First-principles data

anti-Ruddlesden–Popper Ba4As2O in I4/mmm by r²SCAN → electron effective mass 0.30 m_e
Rb2TeO4 in Fd-3m by r²SCAN → electronic permittivity by r2SCAN 2.64
Ga2ZrS4 in P3m1 by r2SCAN+rVV10 → volume 22.4 Å³/atom
VCO4 in Cmm2 by r2SCAN+D4 → density 2.62 g/cm³, energy above competing phases 139 meV/atom